Simulation summary

With RPBE//rev-vdW-DF2, we obtain for Ru(acac)2* + H* → Ru(acac)* + Hacac* on Ru(10-15) (Hacac: acetylacetone (enol), acac: acetylacetonate) (remark: close to its periodic image, so may depend on the cell's size) a barrier height from the separately adsorbed reactants of 1.32 eV.